Calculated properties

Calculations on a freestanding (101)-oriented tetragonal ZrO2 (P42/nmc) thin film with a thickness of 6 cation layers (indexed on a 3.6 × 3.6 × 5.2 Å cell, bare, doped with 1 La for Zr and 1 F for O per 45 Å² cell, dopants in the outermost cation layer) with r2SCAN on r2SCAN+rVV10 geometries (remark: the same calculation in r2SCAN+rVV10 missed its lab check) yield a seg. energy w.r.t. mid-film (negative means favorable) of -1.944 eV per La.